First-principles data

1. Al3Pt2 (P-3m1), -1.2% [0001] uniaxial strain: DFT (PBEsol) lowest optical phonon at the zone centre (negative if imaginary) 112.4 cm⁻¹
2. RuNb2 (P-3m1): DFT (PBEsol) lowest optical phonon at the zone centre (negative if imaginary) 168.2 cm⁻¹
3. Ni2PdPt2Mn5 (P4/mmm): MACE-MPA-0 (machine-learned potential) lowest optical phonon at the zone centre (negative if imaginary) 60.51 cm⁻¹
4. Hg3SeTe2 (I-4m2), under 4 GPa: Stillinger-Weber (force field) lowest optical phonon at the zone centre (negative if imaginary) 44.97 cm⁻¹
5. Mg4CdSe3Te2 (Cm): DFT (PBEsol) lowest optical phonon at the zone centre (negative if imaginary) 36.16 cm⁻¹
6. C28H26Pb2 (P-1): SevenNet-0+D3(BJ) (machine-learned potential) lowest optical phonon at the zone centre (negative if imaginary) 19.57 cm⁻¹
7. Ga2AuCoLa (P4/nmm): HSE06 hybrid DFT lowest optical phonon at the zone centre (negative if imaginary) -166.8 cm⁻¹
8. MgCd2SSe2 (P3m1): PET-OMat-S (machine-learned potential) lowest optical phonon at the zone centre (negative if imaginary) 45.06 cm⁻¹
9. MnCdSe2 (R3m): DFT (PBEsol) (remark: not the ground state) lowest optical phonon at the zone centre (negative if imaginary) 38.39 cm⁻¹
10. RuBi2 (Fm-3m): HSE06 hybrid DFT lowest optical phonon at the zone centre (negative if imaginary) 112.1 cm⁻¹
11. purple plague (AuAl2) (Fm-3m): r2SCAN+D4 lowest optical phonon at the zone centre (negative if imaginary) 235.7 cm⁻¹
12. MgPb5Se2Te4 (P3m1): r2SCAN meta-GGA lowest optical phonon at the zone centre (negative if imaginary) 17.73 cm⁻¹
13. Al2WCo2 (I4/mmm): PET-OMat-S (machine-learned potential) lowest optical phonon at the zone centre (negative if imaginary) 86.04 cm⁻¹
14. CoCu (Pmma): HSE06 hybrid DFT (remark: doubtful) lowest optical phonon at the zone centre (negative if imaginary) -383.8 cm⁻¹
15. α-NbO2 (I41/a): DFT (PBEsol) lowest optical phonon at the zone centre (negative if imaginary) 65.99 cm⁻¹
16. Pt4AgPdPb2 (I4/mmm): PET-OMAD-S (machine-learned potential) lowest optical phonon at the zone centre (negative if imaginary) 42.15 cm⁻¹
17. NiPt4Co2Fe (P2/m): PET-OMat-S (machine-learned potential) lowest optical phonon at the zone centre (negative if imaginary) 41.05 cm⁻¹
18. Cu4AgRu3 (P2/m): PET-OMat-S (machine-learned potential) lowest optical phonon at the zone centre (negative if imaginary) 76.10 cm⁻¹
19. TiNb3Ga4 (Pmm2): PET-OMat-S (machine-learned potential) lowest optical phonon at the zone centre (negative if imaginary) 51.40 cm⁻¹
20. C18H10Br2N2O4 (P21/c): PET-MAD-S 1.6+D3(BJ) (machine-learned potential) (remark: doubtful: the cell's symmetry or starting geometry may have kept it from a lower structure) lowest optical phonon at the zone centre (negative if imaginary) 25.22 cm⁻¹
21. Sc4CaBaO8 (F-43m): SevenNet-0 (machine-learned potential) lowest optical phonon at the zone centre (negative if imaginary) 118.8 cm⁻¹
22. AgLaSbF (P4/nmm): PET-MAD-S 1.6 (machine-learned potential) lowest optical phonon at the zone centre (negative if imaginary) 58.56 cm⁻¹
23. ZnMnIn2F6 (Fm-3m): PBEsol+U lowest optical phonon at the zone centre (negative if imaginary) -32.96 cm⁻¹
24. WUN4 (P4/mmm): HSE12 lowest optical phonon at the zone centre (negative if imaginary) -585.5 cm⁻¹